DFT results

Au3Ag4Sn2 (C2/m, no. 12); r²SCAN+SOC; calculated band gap 0.00 eV
NaO2Cl (C2/c, no. 15), (001) face, 11.4 Å film; HISS; calculated band gap 5.27 eV
Ir3Co, (100)-oriented film, about 8 Å thick, with Ni for the outermost Co; PBEsol+DMFT; calculated band gap 0.00 eV
NaCa3Bi2H (Immm, no. 71), (010) face, 9.4 Å film; HSE; calculated band gap 0.95 eV
Cu5Zn2Al, (100)-oriented film, about 7 Å thick ({110} on the underlying tetragonal axes), with Ga for the outermost Al; HSE; calculated band gap 0.00 eV
ordered Ta0.625Nb0.375 (P4/mmm, no. 123), (110) face, 4.6 Å film; HSE; calculated band gap 0.00 eV
ordered Hf0.75Zr0.25O2 (I-42m, no. 121); M06-SX; calculated band gap 6.80 eV
Ba2CaScTi2O9 (P-3m1, no. 164); HSE; calculated band gap 0.00 eV
MgRu2Al3, (110) film, about 9 Å thick (on the ordered crystal's own axes), with Ga for the outermost Al; HSE; calculated band gap 0.00 eV
SrRhAs (P2_13, no. 198), (001) face, 13.0 Å film; HISS; calculated band gap 0.00 eV
BaMgIn3 (I-4m2, no. 119), (100) face, 9.5 Å film; r²SCAN; calculated band gap 0.00 eV
FeCo5Ni2 (I4/mmm, no. 139), (100) face, 6.9 Å film; HSE; calculated band gap 0.00 eV
HfSn2GeO8 (Cmmm, no. 65), (010) face, 10.0 Å film; r²SCAN; calculated band gap 1.88 eV
CsZn2BO3Cl2 (R32, no. 155); HSE; calculated band gap 5.58 eV
HfNb2MoC4 (C2/m), (010) surface, 4.7 Å film; PBEsol+DMFT; calculated band gap 0.00 eV
PbTe2 (Pa-3, no. 205); HSEsol; calculated band gap 0.67 eV
CdHg5S3Se3 (Cm); TM; calculated band gap 0.00 eV
Mg2Cd3STe4 (R3m, no. 160); HSE; calculated band gap 1.76 eV
VCrRuGa (F-43m, no. 216); GGA-PBEsol (remark: doubtful); calculated band gap 0.00 eV
Sc2BiS (R-3m, no. 166), (11-20) face, 3.8 Å film; HISS; calculated band gap 0.00 eV
BeZn4S5 (I-4m2, no. 119), (100) face, 5.6 Å film; sX-LDA; calculated band gap 2.78 eV
Ta2NbP3, (10-10)-oriented film, about 10 Å thick ({11-20} on the underlying hexagonal axes), with Mo for the outermost Ta; HSE; calculated band gap 0.00 eV
FeZn2 (Cmcm, no. 63), (001) face, 10.5 Å film; PBEsol+DMFT; calculated band gap 0.00 eV
In2AlAs2Sb (I-4m2, no. 119); HISS+SOC; calculated band gap 0.88 eV
nickel tungstate (NiWO4) (P2/c, no. 13), (010) face, 16.9 Å film; HSE (remark: not the ground state); calculated band gap 3.59 eV; vs lab value: bulk NiWO4 (wolframite, P2/c): band gap = 2.97 eV
Mg4NiPtS8 (C2/m, no. 12); GGA-PBEsol; calculated band gap 0.00 eV
SrPtCuAl5 (Imm2, no. 44), (010) face, 14.6 Å film; HSE; calculated band gap 0.00 eV
SrTe3 (P-42_1m, no. 113); GGA-PBEsol; calculated band gap 0.57 eV
La2AlSi (Amm2, no. 38), (010) face, 4.5 Å film; HISS+SOC; calculated band gap 0.00 eV
Ni2ZnSn2Pb2 (Cm, no. 8); HISS; calculated band gap 0.00 eV
MnCu4S5 (I-4, no. 82), (100) face, 12.1 Å film; PBEsol+DMFT; calculated band gap 0.00 eV
ScPtIn2 (Cmcm), (001) surface, 11.4 Å film; HSE; calculated band gap 0.00 eV